{"compound": "reaction VOF⁺(g) → VO(g) + F⁺(g)", "method": "ωB97M-V//ωB97X-D3(BJ)", "remark": "not checked against measurements", "D(0 K) [eV]": 14.34}
{"compound": "magnesium-doped o-HfO₂ (Pbcn), dopant content 3.12% of cation sites, compensating oxygen-vacancy content 1.56% of oxygen sites", "system": "unstressed, disorder represented by a single Hf₃₁MgO₆₃ quasirandom cell", "method": "r²SCAN+rVV10", "average Bader charge per Mg atom [e]": 1.76, "average Bader charge per Hf atom [e]": 2.73, "average Bader charge per O atom [e]": -1.37}
{"compound": "wurtzite AlN", "space_group": "P6₃mc, no. 186", "system": "As substituting for Al (AsAl), direction-averaged, at a neutral defect density of 1e20 cm^-3", "method": "r²SCAN + T-matrix and Boltzmann transport", "remark": "this method missed its lab check", "κ_L (300 K, defect mass perturbation only) [W m⁻¹ K⁻¹]": 184, "phonon thermal conductivity at 300 K with defect-induced force-constant changes but no mass difference [W m⁻¹ K⁻¹]": 153}
{"compound": "non-crystalline In–Ga–Zn oxide with [In]:[Ga]:[Zn] = 3:1:1", "system": "O atom (bonded to 2 In and 1 Ga at 1.83 to 2.17 Å), pristine structure from quench run 4", "method": "LAK on r²SCAN geometries", "remark": "such values missed their lab check; a learned potential made the glass", "¹⁷O quadrupolar coupling constant C_Q [MHz]": 3.27}
{"compound": "the aqueous oxidation of the Si-H bond of SiH-H on an edge of a ten-atom cage cut from silicon and capped with H, as on a (100) face (a cluster model of silicon) by peracetic acid", "system": "3 further explicit waters, etchant at 1 mol/L, multistep oxidation", "method": "ωB97M-V/C-PCM//B3LYP-D4", "remark": "this method missed its lab check", "free energy of activation ΔG_act (25 °C, max. rise from reactants or any prior minimum) [kJ/mol]": 149.0, "log₁₀(k_TST/s⁻¹) per bond (25 °C, [etchant] = 1 M)": -13.3}
{"compound": "bare Mo(110)", "system": "reaction MoO2(acac)2 → C10H13MoO6* + H* (by C-H scission; MoO2(acac)2 = bis(acetylacetonato)dioxomolybdenum) at a full inhibitor layer of bis(dimethylamino)dimethylsilane (bound by SiMe2(NMe2)2 → SiC6H17N2* + ½ H2; 2.0 per nm²), 1.54 nm² cell", "method": "rev-vdW-DF2//r²SCAN+rVV10", "remark": "not checked against measurements; a product has no bond to the surface, and might desorb; the inhibitors move aside, over an unknown barrier", "adsorbed-product state energy with respect to the isolated reactants [eV]": -0.89}
{"compound": "tetragonal (P42/nmc) ZrO2 with La on 3.12% of the cation sites and Nb on 3.12% of the cation sites", "system": "stress-free, one quasi-random Zr30LaNbO64 cell", "method": "r²SCAN+rVV10", "cell volume normalised by the number of cation sites [Å3]": 33.94}
{"compound": "intermediate in the aqueous cleavage of the Si-O bond of SiH2(OH)-OSiH3 (a cluster model of hydrogen silsesquioxane) by HF2⁻", "system": "3 further explicit waters, etchant at 1 mol/L, associative path; at this point: adduct", "method": "ωB97M-V/SMD//B3LYP-D4", "Wiberg bond order (WBO) of the silicon–oxygen bond to the leaving group": 0.51, "intrinsic atomic orbital partial charge on the central silicon atom [e]": 1.41, "leaving O atom charge (IAO) [e]": -1.02, "Wiberg bond index of the newly formed Si–F bond": 0.44}
{"compound": "α-quartz SiO₂", "system": "H–P complex (Hᵢ–P_Si), charge +1, spin 1/2, about C1 symmetry, nucleus: O with 1 P at 1.55 Å and 1 Si at 1.68 Å, 1.55 Å from the atom with the most spin", "method": "HSE06 hybrid DFT", "remark": "this charge is never the stable one", "p-orbital spin population in the atom's PAW sphere [electrons]": 0.089}
{"compound": "α-Al₂O₃", "space_group": "R3̄c, no. 167", "system": "Ga substituting for Al (GaAl), charge +1, spin 1/2, about C1 symmetry, nucleus: Ga with 5 O at 1.83 to 2.04 Å, part of the defect, 2.4 Å from the atom with the most spin", "method": "r²SCAN on HSE06 geometries", "remark": "the isotropic part lacks core polarization; in a test radical the isotropic part was over 25% off the all-electron value", "gallium-69 contact hyperfine constant [MHz]": -50.4, "⁶⁹Ga anisotropic hyperfine parameter b (A∥ = a + 2b) [MHz]": 1.29}
{"compound": "amorphous InGaZnO4 (cooled at 3 K/ps)", "system": "Zn atom (bonded to 4 O; to 5 O without the defect; 2.57 Å from the defect) at interstitial H (charge -1; as a hydroxyl; nearest metals Ga at 2.3 Å, Zn at 2.5 Å, Zn at 2.6 Å, In at 3.0 Å and Zn at 3.1 Å)", "method": "r2SCAN meta-GGA", "remark": "not checked against measurements; a learned potential made the glass; it may ionize in a larger cell; metals trap two of the electrons, and in HSE06 such forms are almost never as stable as charge +1; without the cell's charged background, about 0.2 eV higher per unit of positive charge; with the core hole its sign may differ", "Zn 1s binding energy shift in the initial-state approximation, relative to the Zn mean in the pristine film [eV]": -0.27, "initial-state contribution to the Zn 1s binding energy shift, referenced to the same atom with no defect present [eV]": -0.11}
{"compound": "HfO₂ + 6.25 at.% Si (cation basis), orthorhombic Pbca, antipolar", "system": "in-plane lattice fixed to the polar phase's (111) plane at +3% biaxial strain, most stable orientation of this phase, one Hf₃₀Si₂O₆₄ special quasirandom structure", "method": "DFT (PBEsol)", "remark": "not checked against measurements", "total energy referenced to the monoclinic film [meV per formula unit]": 89.2}
{"compound": "glassy Si₂N₂O", "system": "one Ar atom, most stable site in a single supercell, center 2.42 Å from the nearest unperturbed host atom, shortest guest–host distance d(Ar–O) = 2.61 Å", "method": "PBE0-D3(BJ) on r²SCAN+rVV10 geometries", "remark": "not checked against measurements; a learned potential made the glass", "binding energy of the dissolved species in the host (free gas as zero, negative if bound) [eV]": 0.84}
{"compound": "cubic PbSe", "space_group": "Fm3̄m, no. 225", "system": "coherent (111) twin boundary with cations at the boundary plane", "method": "r2SCAN meta-GGA", "expansion normal to the fault plane [Å]": 0.155}
{"compound": "4-layer stack of GaSe in AbbA BccB AbbA BccB stacking", "system": "bottom-up stacking notation, uppercase anions", "method": "DFT-LDA", "remark": "not checked against measurements", "atom-averaged electrostatic potential of layer 2 minus that of layer 1 (counting from the bottom) [mV]": -23.0, "atom-averaged electrostatic potential of layer 3 minus that of layer 2 (counting from the bottom) [mV]": 34.1, "atom-averaged electrostatic potential of layer 4 minus that of layer 3 (counting from the bottom) [mV]": -43.1}
{"compound": "gas-phase reaction SiMeCl3 → SiCl3 + Me", "method": "CCSD(T)//PBE0-D3(BJ)", "bond dissociation enthalpy, ΔH_298 [kJ/mol]": 392.8}
{"compound": "monoclinic ZrO2", "space_group": "P21/c", "system": "interstitial Pd", "method": "HSE06 hybrid DFT", "remark": "a lower state may be missing; less sure for a partly filled d or f shell; the carriers may be the host's own; a charge may not be stable; the host's gap may be too narrow; this method missed its lab check", "(+4/+2) defect level above the top of the valence band [eV]": 0.37, "(+4/+2) defect level below the bottom of the conduction band [eV]": 4.89}
{"compound": "Al(C₂H₅)₂(ads) on CoAl(110) with Al/Co termination", "method": "optB88-vdW//rev-vdW-DF2", "remark": "the same calculation in rev-vdW-DF2 missed its lab check", "E_form (ref. Al(s), CH₄(g), H₂(g)) [eV]": 1.09}
{"compound": "cubic YAl₂", "space_group": "Fd3̄m, no. 227", "system": "(110) surface orientation, in-plane transport direction orthogonal to [11̄0], no grain boundaries, purely diffuse surface scattering", "method": "r²SCAN + a Boltzmann size-effect model", "remark": "not checked against measurements; its bulk resistivity comes from a calculation that missed its lab check", "film resistivity ρ at t = 5 nm, T = 295 K [μΩ·cm]": 47.9, "film resistivity ρ at t = 10 nm, T = 295 K [μΩ·cm]": 38.2, "film resistivity ρ at t = 20 nm, T = 295 K [μΩ·cm]": 32.9}
{"compound": "elementary step *Al(acac)(CH₃) → *Al(CH₃) + *acac on IrAl(110) (Al/Ir-terminated)", "system": "acac: acetylacetonate", "method": "optB88-vdW//rev-vdW-DF2", "remark": "this method puts whole depositions too far uphill", "ΔE_rxn (species adsorbed separately) [eV]": 0.92}
{"compound": "splitting of CH₃NH* into co-products CH₃* and NH* on the (101̄1) face of ruthenium", "method": "rev-vdW-DF2", "remark": "not checked against measurements", "ΔE_rxn (species adsorbed separately) [eV]": -1.00}
{"compound": "non-crystalline In–Ga–Zn oxide with [In]:[Ga]:[Zn] = 2:1:2", "system": "Ga atom (bonded to 4 O; 3.68 Å from the defect) at an O vacancy (charge +2; the missing O was bonded to 3 In; nearest metals In at 2.5 Å, In at 2.5 Å, In at 2.5 Å, In at 3.3 Å and Zn at 3.4 Å)", "method": "HSE06 on r²SCAN geometries", "remark": "such values missed their lab check; a learned potential made the glass; includes a lasting rearrangement of the glass", "⁷¹Ga QCC (C_Q) [MHz]": -18.3}
{"compound": "amorphous In-Zn-O with In:Zn = 1:1", "system": "O atom (bonded to 1 In and 2 Zn; 2.82 Å from the defect) at an O vacancy holding one H (charge -1; as H on metal; the missing O was bonded to 2 In and 1 Zn; nearest metals In at 1.9 Å, Zn at 2.1 Å, In at 2.2 Å, In at 3.2 Å and Zn at 3.6 Å)", "method": "r2SCAN meta-GGA", "remark": "such values missed their lab check; a learned potential made the glass; the structure isn't a minimum in HSE06; it may ionize in a larger cell; metals trap two of the electrons, and in HSE06 such forms are almost never as stable as charge +1", "¹⁷O quadrupolar coupling constant C_Q [MHz]": 4.22, "EFG tensor asymmetry": 0.20}
{"compound": "wurtzite GaN(0001) capacitor with short-circuited Cr(110) electrodes", "system": "8 cation planes thick, bcc Cr strained to fit the film, single domain, planes counted from the interface that the polarization points away from", "method": "r²SCAN+rVV10", "remark": "not checked against measurements; an interface reacted", "DOS at the Fermi level in cation layer 1 [per eV per cation]": 0.055, "DOS at the Fermi level in cation layer 2 [per eV per cation]": 0.0041, "DOS at the Fermi level in cation layer 3 [per eV per cation]": 0.00073, "DOS at the Fermi level in cation layer 4 [per eV per cation]": 0.00018, "DOS at the Fermi level in cation layer 5 [per eV per cation]": 0.00032, "DOS at the Fermi level in cation layer 6 [per eV per cation]": 0.0022}
{"compound": "SiH₂F₂* -> SiH₂F* + F* on RhSi(011) with the MnP structure, Si-terminated, in the b < a < c setting", "method": "rev-vdW-DF2", "remark": "this method missed its lab check; further bonds break past the saddle", "transition-state energy relative to the adsorbed reactant [eV]": 0.35, "transition-state energy referenced to the vapor-phase reactant [eV]": -0.19}
{"compound": "ZrCo6Ge6", "space_group": "P6/mmm", "system": "r2SCAN structure", "method": "r²SCAN + SOC + Boltzmann transport with a constant relaxation time", "remark": "the same calculation in r2SCAN missed its lab check on Hall coefficients for a constant mean free path; so anisotropic that a polycrystal's value can lie far from the mean", "ordinary Hall coefficient R_0 at 295 K in a weak field parallel to a (negative for electron-like carriers) [×10⁻¹⁰ m³/C]": 1.73, "ordinary weak-field Hall coefficient at 295 K with the field along the c axis (negative for electron-like carriers) [×10⁻¹⁰ m³/C]": 5.83, "orientation-averaged normal Hall coefficient at 295 K (low field, negative for n-type conduction) [×10⁻¹⁰ m³/C]": 3.10}
{"compound": "t-phase ZrO₂ (P42/nmc) with 9.38% Ba (cation-site basis) and 4.69% compensating O vacancies (O-site basis)", "system": "unstressed, disorder represented by a single Zr₂₉Ba₃O₆₁ quasirandom cell", "method": "r²SCAN+rVV10", "remark": "the tetragonal cell is distorted, and is tetragonal only on average", "volumetric mass density [g cm⁻³]": 6.023, "ω_eff of the polar phonons [cm⁻¹]": 262}
{"compound": "(0001) surface of GaN with hydrogen coverage outside the reaction site and a single silicon atom in the nearest like top-layer position not bonded to that site", "system": "reaction NH2* + H* → NH3(g) (recombinative desorption) at two neighbouring top atoms (Ga-NH2 and Ga-H), θ_H = 0.75 ML, cell area 1.05 nm²", "method": "r²SCAN+rVV10", "remark": "the surface rearranged as it relaxed", "transition-state Bader charge of the reacting H atom [e]": 0.11, "transition-state Bader charge of the reacting N atom [e]": -1.21}
{"compound": "homogeneous gas reaction Zn(CH₃)₂ + H → Zn(CH₂)(CH₃) + H₂ (abstraction by H)", "method": "ωB97X-D3(BJ)", "C–H interatomic distance for the bond that reacts in the first reactant [Å]": 1.10, "C–H Mayer bond order in the first reactant (reacting bond)": 0.96, "Zn Hirshfeld charge (first reactant) [e]": 0.48, "first-reactant Hirshfeld net charge on the reacting C [e]": -0.32}
{"compound": "amorphous In-Ga-Zn oxide (In:Ga:Zn = 2:1:1)", "system": "In atom (bonded to 5 O and 1 H; to 6 O without the defect; 2.19 Å from the defect) at an O vacancy holding one H (charge +1; as H on metal; the missing O was bonded to 2 In and 2 Zn; nearest metals Zn at 2.0 Å, In at 2.2 Å, In at 2.2 Å, Zn at 2.5 Å and Zn at 3.5 Å)", "method": "LAK on r²SCAN geometries", "remark": "such values missed their lab check, which had only other elements; a learned potential made the glass", "¹¹⁵In C_Q [MHz]": -262}
{"compound": "isolated neutral Be–Sr atom pair", "system": "lowest-lying state found, measured from the free-atom dissociation limit", "method": "scalar-relativistic LDA", "remark": "not checked against measurements", "interatomic potential at 1.4 Å [eV]": 9.486, "interatomic potential at 1.5 Å [eV]": 7.076, "interatomic potential at 1.6 Å [eV]": 5.419, "interatomic potential at 1.8 Å [eV]": 3.287, "interatomic potential at 2 Å [eV]": 2.025, "interatomic potential at 2.2 Å [eV]": 1.317}
{"compound": "hydrogenated amorphous silicon nitride (SiN:H) with 20% H (modelled as Si44N62H26)", "system": "reaction Si-H + H2O → Si-OH + H2 of one molecule with one Si-H bond, at one 1.47 Å bond picked as typical, with the attacked Si bonded to 1 H and 3 N, and the leaving H to 1 Si", "method": "r²SCAN on r²SCAN+rVV10 geometries", "remark": "not checked against measurements; the glass is a bond-switching model", "encounter complex energy relative to the infinitely separated molecule and glass [eV]": -0.58}